First-principles data

Within MGGAC, Rb2Se5 (C2/m) is found to have a CBM effective mass of 0.87 m_e.
Hf₂TiO₆ (hafnium titanium oxide) (P4₂/mnm) was studied in PBEsol (remark: doubtful), where its CBM effective mass equals 2.39 m_e.
Within r²SCAN, FH₃K₂Mg (Immm) is found to have a CBM effective mass of 0.54 m_e.
A 2D sheet of ClCuSeTe (P2₁/c) (thickness of 2 layers) was studied in rVV10, where its CBM effective mass equals 1.96 m_e.
LiAuH2 (R-3m) was studied in optB86b-vdW, where its CBM effective mass equals 0.10 m_e.
CuAgAl2S3Te (P1) was studied in PBEsol, where its CBM effective mass equals 0.20 m_e.
AsO₁₂Sb₃Sc₄ (R3m) was studied in HSE06, where its CBM effective mass equals 0.66 m_e.
Tl₂Pb₂Se₃ (thallium lead selenide) (C2/m) was studied in PBEsol, where its CBM effective mass equals 0.17 m_e.
HMgRaSb (P3m1) was studied in r²SCAN, where its CBM effective mass equals 0.29 m_e.
KAuCdS2 (P2/c) was studied in r²SCAN, where its CBM effective mass equals 0.42 m_e.
LaMgNS (Pmc2₁) was studied in r²SCAN, where its CBM effective mass equals 0.40 m_e.
NaAlSe₂ (sodium aluminum selenide) (I4̄2d) was studied in r²SCAN, where its CBM effective mass equals 0.24 m_e.
Br₂HfI₄Tl₂ (C2/m) was studied in N12-SX, where its CBM effective mass equals 1.08 m_e.
Within r2SCAN+D3(BJ), a sheet of Y2O2BrI (P4mm) (2 layers) is found to have a CBM effective mass of 2.56 m_e.
Within r2SCAN+D4+SOC, CsRbS₄Sb₂ (C2) is found to have a CBM effective mass of 0.82 m_e.
A 2D sheet of MoTe₂ (molybdenum ditelluride) (P6̄m2) (1 layer thick) was studied in HISS, where its CBM effective mass equals 0.44 m_e.
TeP2O6ClF (P3) was studied in LDA (remark: doubtful), where its CBM effective mass equals 1.23 m_e.
Within BEEF-vdW, a 2D sheet of Sn₃O₄ (tritin tetroxide) (P2₁/c) (thickness of 2 layers) is found to have a CBM effective mass of 0.49 m_e.
Within PBEsol, RbCrSe₂ (rubidium chromium selenide) (R3̄m) is found to have a CBM effective mass of 0.35 m_e.
Within PBEsol, GaGeO₃ (P3̄1m) is found to have a CBM effective mass of 0.27 m_e.
Within HSE06, HLaS₂ (P2₁/m) is found to have a CBM effective mass of 1.66 m_e.
Within PBEsol, Sn4Hg2Se3Te3 (Pm) is found to have a CBM effective mass of 0.15 m_e.
Sc2NbVO8 (Amm2) was studied in r²SCAN, where its CBM effective mass equals 1.51 m_e.
Within PBEsol, MgSSe₃Ta₂ (Pmn2₁) (remark: doubtful: the gap is so narrow that the bands may be inverted) is found to have a CBM effective mass of 0.55 m_e.